Calculations on Sc replacing Hf in monoclinic HfO2 (charge 0, spin 1/2, about C1 symmetry, nucleus: O with 2 Hf at 2.02 to 2.10 Å and 1 Sc at 2.05 Å, 2.76 Å from the atom with the most spin) with HSE06 (remark: a lower, rearranged state exists) yield a smallest-magnitude principal value of the ¹⁷O hyperfine tensor of -0.22 MHz, a ¹⁷O principal hyperfine coupling constant (middle by magnitude) of -0.39 MHz, a largest-magnitude principal value of the ¹⁷O hyperfine tensor of -17.6 MHz and a core correction A1c to the ¹⁷O Fermi-contact hyperfine coupling of 4.73 MHz.
With HSE06, we obtain for a C–Cu defect pair (C_{Si}–Cu_{i}) in α-quartz SiO2 (charge +2, spin 1/2, about C1 symmetry, nucleus: O with 1 Si at 1.61 Å and 1 Cu at 1.80 Å, 1.8 Å from the atom with the most spin) a smallest-magnitude principal value of the ¹⁷O hyperfine tensor of 7.16 MHz, a ¹⁷O principal hyperfine coupling constant (middle by magnitude) of 7.32 MHz, a largest-magnitude principal value of the ¹⁷O hyperfine tensor of -56.3 MHz and a core correction A1c to the ¹⁷O Fermi-contact hyperfine coupling of 16.6 MHz.